Simulation summary

With DFT (LDA), we obtain for a free-standing 2D crystal of Sn₂Ge₆S₃Se₅ a hole mass (harmonic mean over directions) of 0.210 m_e.